1. iridium monosilicide [Pnma], at stoichiometry: r²SCAN + transition-state theory with r²SCAN vibrations (remark: this method missed its lab check on diffusion in compounds; the perfect crystal would probably distort at 0 K; a lower path may exist; the crystal distorts easily, so it may depend on the cell; may not be converged with the cell's size) -d ln D/d(1/k$_{BT}$) at 300 °C, D being the net-transport (not tracer) diffusivity of Ir along a 4.14 eV, log₁₀(D$_{a}$ / cm² s⁻¹) for net Ir transport at 100 °C (non-tracer) -58.6, log₁₀(D$_{a}$ / cm² s⁻¹) for net Ir transport at 300 °C (non-tracer) -39.1, log₁₀(D$_{a}$ / cm² s⁻¹) for net Ir transport at 400 °C (non-tracer) -33.7, Arrhenius prefactor of the a-axis net-transport (non-tracer) diffusivity of Ir 0.002 cm²/s, a-axis diffusion activation volume of Ir for net transport, not tracer diffusion 0.63 atomic volumes